Calculated properties

Ti5Si3 (P63/mcm), Ag on Si's site, rich limits set by the pure elements or spontaneous vacancies, ignoring other compounds
functional: RPBE on r2SCAN geometries
remark: not checked against measurements
defect formation energy of dissolved Ag, Ti-rich chemical potentials, bulk Ag reference: 0.84 eV
defect formation energy of dissolved Ag, Si-rich chemical potentials, bulk Ag reference: 2.84 eV

Mo₃Si (Pm3̄n), V_Mo–F complex, F next to 3 Mo and 3 Si, including the vacancy's formation, F taken from F2 gas, removed Mo referred to the pure element
functional: PBEsol on rescaled r2SCAN geometries
remark: not checked against measurements
solution energy without ZPE correction: 1.10 eV
ZPE-corrected solution energy (ZPE from r2SCAN): 1.12 eV

TiAlN₂ (I4₁/amd), V_N–H complex, H next to 3 Ti and 3 Al, including the vacancy's formation, H taken from H2 gas, removed N referred to the pure element
functional: r2SCAN
remark: not checked against measurements
solution energy without ZPE correction: 4.18 eV
solution energy E_sol including zero-point energy: 4.21 eV

a-SiO₂, one HCl molecule, at one cell's lowest site, centred 3.31 Å from the nearest atom of the undisturbed glass, closest contact H to O 2.06 Å
functional: r2SCAN on r2SCAN+rVV10 geometries
remark: not checked against measurements; a learned potential made the glass
solution energy E_sol (gas-phase reference, negative = bound): -0.23 eV

TiSi (Pnma), V_Si–F complex, F next to 3 Ti, including the vacancy's formation, F taken from HF with release of H2, removed Si referred to the pure element
functional: RPBE on rescaled r2SCAN geometries
remark: not checked against measurements
solution energy without ZPE correction: 1.84 eV
ZPE-corrected solution energy (ZPE from r2SCAN): 1.79 eV

Ti (P6₃/mmc), Bᵢ center, most stable site, B next to 6 Ti, B taken from B2H6 with release of H2
functional: r2SCAN+rVV10 on rescaled r2SCAN geometries
remark: the same calculation in r2SCAN missed its lab check on heats of solution
solution energy without ZPE correction: -0.35 eV
ZPE-corrected solution energy (ZPE from r2SCAN): -0.69 eV

single Sb impurity in porous organosilicate glass (SiCOH) with methyl groups numbering two-thirds of the Si atoms, charge +2, Fermi level at mid-gap, mean over cells' lowest sites
functional: HSE06 on r2SCAN geometries
remark: not checked against measurements; the glass is a bond-switching model
incorporation energy relative to an isolated Sb atom: 2.64 eV

Ti₂N (P4₂/mnm), Cu_N center, rich limits set by the pure elements or spontaneous vacancies, ignoring other compounds
functional: optB86b-vdW on r2SCAN geometries
remark: not checked against measurements
defect formation energy of dissolved Cu, Ti-rich chemical potentials, bulk Cu reference: 2.93 eV
defect formation energy of dissolved Cu, N-rich chemical potentials, bulk Cu reference: 7.28 eV

CuAl₂ (I4/mcm), Co_Al center
functional: PBEsol on r2SCAN geometries
remark: not checked against measurements
solution energy of Co relative to bulk Co and bulk Al: 0.76 eV

excess W atom in non-crystalline TaN, relaxed from the largest voids, mean over sites
functional: r2SCAN
remark: not checked against measurements; a learned potential made the glass; the glass settled further at some sites
solution energy with respect to elemental bulk W: 1.32 eV

a-HfSiO₄, one N2 molecule, at one cell's lowest site, centred 2.97 Å from the nearest atom of the undisturbed glass, closest contact N to O 2.84 Å
functional: rev-vdW-DF2 on r2SCAN+rVV10 geometries
remark: not checked against measurements; a learned potential made the glass
solution energy E_sol (gas-phase reference, negative = bound): -0.26 eV

NiSi (Pnma), Sn_Ni center, rich limits set by the pure elements or spontaneous vacancies, ignoring other compounds
functional: r2SCAN
remark: not checked against measurements
defect formation energy of dissolved Sn, Ni-rich chemical potentials, bulk Sn reference: 4.48 eV
defect formation energy of dissolved Sn, Si-rich chemical potentials, bulk Sn reference: 3.54 eV

interstitial Mg atom in low-density a-SiO₂, charge +2, Fermi level at mid-gap, mean over cells' lowest sites
functional: r2SCAN
remark: not checked against measurements; the glass is a bond-switching model
solution energy with respect to elemental bulk Mg: 0.23 eV
incorporation energy relative to an isolated Mg atom: -1.48 eV

Al₃Sc (Pm3̄m), W_Sc center, rich limits set by the pure elements or spontaneous vacancies, ignoring other compounds
functional: PBEsol on r2SCAN geometries
remark: not checked against measurements
defect formation energy of dissolved W, Al-rich chemical potentials, bulk W reference: 0.42 eV
defect formation energy of dissolved W, Sc-rich chemical potentials, bulk W reference: 2.30 eV

excess Ge atom in non-crystalline Ta₄N₅, relaxed from the largest voids, mean over sites
functional: PBEsol on r2SCAN geometries
remark: not checked against measurements; a learned potential made the glass; the glass settled further at some sites
solution energy with respect to elemental bulk Ge: 0.77 eV

amorphous Si3N4, one N2 molecule, at one cell's lowest site, centred 2.63 Å from the nearest atom of the undisturbed glass, closest contact N to N 2.55 Å
functional: r2SCAN on r2SCAN+rVV10 geometries
remark: not checked against measurements; a learned potential made the glass; for the intact gas, which may also react with the glass
solution energy E_sol (gas-phase reference, negative = bound): 1.40 eV

RuAl (Pm-3m), Cu on Ru's site, rich limits set by the pure elements or spontaneous vacancies, ignoring other compounds
functional: RPBE on r2SCAN geometries
remark: not checked against measurements
defect formation energy of dissolved Cu, Ru-rich chemical potentials, bulk Cu reference: 0.23 eV
defect formation energy of dissolved Cu, Al-rich chemical potentials, bulk Cu reference: -1.03 eV

an extra P atom in amorphous Ta4N5, relaxed from the largest voids, mean over sites
functional: r2SCAN
remark: not checked against measurements; a learned potential made the glass
solution energy with respect to elemental bulk P: -0.35 eV

Rh (Fm-3m), B trapped at a vacancy, B next to 5 Rh, including the vacancy's formation, B taken from α-rhombohedral B
functional: r2SCAN
remark: not checked against measurements
solution energy without ZPE correction: 1.00 eV

porous organosilicate glass (SiCOH) with two methyl groups to three Si (modelled as Si27C18O45H54), one H2 molecule, at one cell's lowest site, centred 2.8 Å from the nearest atom of the undisturbed glass, closest contact H to H 2.78 Å
functional: PBE0-D3(BJ) on r2SCAN+rVV10 geometries
remark: not checked against measurements; the glass is a bond-switching model
solution energy E_sol (gas-phase reference, negative = bound): -0.12 eV

borophosphosilicate glass (Si₂₈B₆P₄O₇₅, B:P:Si = 3:2:14), one HCl molecule, at one cell's lowest site, centred 3.07 Å from the nearest atom of the undisturbed glass, closest contact H to O 1.88 Å
functional: r2SCAN on r2SCAN+rVV10 geometries
remark: not checked against measurements; the glass is a bond-switching model; for the intact gas, which may also react with the glass
solution energy E_sol (gas-phase reference, negative = bound): -0.16 eV

Ta₂N (P3̄1m), Mn_N center, the lowest of the inequivalent sites, rich limits set by the pure elements or spontaneous vacancies, ignoring other compounds
functional: PBEsol on r2SCAN geometries
remark: not checked against measurements
defect formation energy of dissolved Mn, Ta-rich chemical potentials, bulk Mn reference: 3.77 eV
defect formation energy of dissolved Mn, N-rich chemical potentials, bulk Mn reference: 6.94 eV

an extra Ru atom in amorphous ZrO2, charge +4, Fermi level at mid-gap, mean over cells' lowest sites
functional: DD-PBE0 on r2SCAN geometries
remark: not checked against measurements; a learned potential made the glass
incorporation energy relative to an isolated Ru atom: -3.76 eV

Ru (P6₃/mmc), Ag_Ru center
functional: PBEsol on r2SCAN geometries
remark: not checked against measurements
Ag defect formation energy (reference: elemental bulk Ag): 1.89 eV

excess Sn atom in non-crystalline Ru₅₀Ta₅₀, relaxed from the largest voids, mean over sites
functional: r2SCAN
remark: not checked against measurements; a learned potential made the glass
solution energy with respect to elemental bulk Sn: 0.43 eV

sp²-bonded amorphous BN, one He atom, at one cell's lowest site, centred 2.9 Å from the nearest atom of the undisturbed glass, closest contact He to B 2.90 Å
functional: rev-vdW-DF2 on r2SCAN+rVV10 geometries
remark: not checked against measurements; the glass is a bond-switching model
solution energy E_sol (gas-phase reference, negative = bound): -0.04 eV

TiSi2 (Fddd), Zn on Ti's site
functional: optB86b-vdW on r2SCAN geometries
remark: not checked against measurements
solution energy of Zn relative to bulk Zn and bulk Ti: 3.52 eV

WN (Pm3̄m), Fᵢ center, most stable site, F takes a site of N and pushes that atom out, F next to 4 W and 1 N, host N displaced off the lattice sites, F taken from F2 gas
functional: PBEsol on rescaled r2SCAN geometries
remark: not checked against measurements; the lowest interstitial has a host atom off its site, which may take a high barrier to reach; in the undisturbed crystal it would dissolve less, bind to vacancies much more strongly and perhaps move faster
solution energy without ZPE correction: -0.72 eV
ZPE-corrected solution energy (ZPE from r2SCAN): -0.69 eV

excess Hf atom in non-crystalline Ru₅₀Ta₅₀, relaxed from the largest voids, mean over sites
functional: PBEsol on r2SCAN geometries
remark: not checked against measurements; a learned potential made the glass
solution energy with respect to elemental bulk Hf: 0.05 eV

amorphous SiBCN (hydrogen content 8 at.%, cell composition Si₂₈B₂₄N₅₄C₈H₁₀), one He atom, at one cell's lowest site, centred 2.6 Å from the nearest atom of the undisturbed glass, closest contact He to H 2.60 Å
functional: PBE0-D3(BJ) on r2SCAN+rVV10 geometries
remark: not checked against measurements; the glass is a bond-switching model
solution energy E_sol (gas-phase reference, negative = bound): -0.05 eV

Ni3Al (Pm-3m), interstitial O, most stable site, O next to 4 Ni and 2 Al, O taken from O2 gas
functional: r2SCAN
remark: not checked against measurements; run without spin, though r2SCAN would give the crystal moments
solution energy without ZPE correction: -0.41 eV
solution energy E_sol including zero-point energy: -0.38 eV

TaN (P6̄2m), V_Ta–F complex, the lowest of the inequivalent Ta sites, F next to 3 Ta and 6 N, including the vacancy's formation, F taken from HF with release of H2, removed Ta referred to the pure element
functional: PBEsol on rescaled r2SCAN geometries
remark: not checked against measurements
solution energy without ZPE correction: 3.41 eV
ZPE-corrected solution energy (ZPE from r2SCAN): 3.38 eV